How well do first-principles methods describe graphite (C) (P63/mmc)?

Cohesive energy: lab: 171 kcal/mol, or 7.42 eV per atom (graphite) | calculated: r²SCAN 7.61 eV/atom; r²SCAN+rVV10 7.71 eV/atom
Band gap: lab: 0.0 eV (graphite, 0 K) | calculated: mTASK 0.00 eV; TPSS 0.00 eV; vdW-DF3-opt1 0.00 eV; HSE06 0.00 eV; vdW-DF2 0.00 eV; revTPSS 0.00 eV; PBE 0.00 eV; PW91 0.00 eV; rSCAN 0.00 eV; r²SCAN 0.00 eV; AM05 0.00 eV; MS2 0.00 eV; PBEsol 0.00 eV; LDA 0.00 eV
Density: lab: 2.25 g/cm³ (graphite, fibre); 2300 kg/m³, or 2.3 g/cm³ (graphite, 293 K); 3.51 g/cm³ (lonsdaleite); 2.2 g/cm³ (graphite, 293 K, average) | calculated: r²SCAN+D4 2.27 g/cm³; r²SCAN+rVV10 2.29 g/cm³; rVV10 2.239 g/cm³; r²SCAN+D3 2.27 g/cm³; rev-vdW-DF2 2.291 g/cm³